DFT results

Compound & Space group & Case & Method & Remark & Result \\
\hline
MoO3 & Cmcm, No. 63 & - & PET-OMAD-S (machine-learned potential) & doubtful: it includes the strain energy of another functional's geometry & structural energy difference relative to the P21/c form 49.70 meV atom⁻¹ \\
HfVN2 & P-6m2, No. 187 & - & DFT-PBE & - & average volume per atom 10.2 Å³ per atom \\
CuAu-ordered Ga2AsSb & P-4m2 & - & PET-OMat-S (machine-learned potential) & - & average volume per atom 26.9 Å³ per atom \\
LiAlBr4 & - & 2D form, on the lattice of LiAlCl4 & DFT-PBE & - & mean nearest-neighbor separation 2.501 Å; separation of the outermost nuclei along the surface normal 3.034 Å; average Br-site bond length (3 nearest neighbors) 2.551 Å \\
ordered Sn0.2Si0.8C & P3m1, No. 156 & +0.75% biaxial strain in the (0001) plane & DFT-PBEsol & - & a-axis lattice constant 3.203 Å; cell parameter along the c axis 13.04 Å; volumetric mass density 4.173 g/cm^3; mean nearest-neighbor separation 1.907 Å; minimum first-shell distance around Sn 2.057 Å; maximum first-shell bond length around tin 2.189 Å \\
ordered Al0.75Ga0.25As & P3m1, No. 156 & - & DFT-PBEsol & - & average volume per atom 22.8 Å³ per atom \\
Si5CGe4 & I-4m2, No. 119 & - & DFT-PBE & - & average volume per atom 19.2 Å³ per atom \\
CdI2 & - & 2D form & HSE06@PBE & - & calculated band gap Eg 3.35 eV \\